| crystal | system | functional | remark | result |
|---|---|---|---|---|
| zircon (ZrSiO4) | zirconium-site vacancy, charge -3, spin 1/2, about Cs symmetry, nucleus: O with 1 Si at 1.69 Å and 1 Zr at 2.37 Å, with the most spin | DD-PBE0 on HSE06 geometries | this charge is never the stable one; the state is in doubt | isotropic ¹⁷O HFCC -39.4 MHz; ¹⁷O anisotropic HFCC A_aniso (A∥ = A_iso + 2A_aniso) -131 MHz; ¹⁷O quadrupolar coupling constant CQ -14.9 MHz; local spin population from Voronoi analysis 0.893 electrons |
| gaseous ZrF(NMe2) | name: (dimethylamido)fluorozirconium | ωB97M-V//ωB97X-D3(BJ) | not checked against measurements; a ground state's spin is unsure | vertical ionisation energy (VIE) 6.21 eV; adiabatic ionization energy 6.00 eV; vertical EA 0.67 eV; adiabatic electron affinity (AEA) 0.77 eV |